When RuIrSn₈(010) surface (C222) is calculated with the study of adsorption in HSE06+D4 (starting from r2SCAN's structures), the adsorption energy of CH3 by HSE06+D4 is 0.33 eV.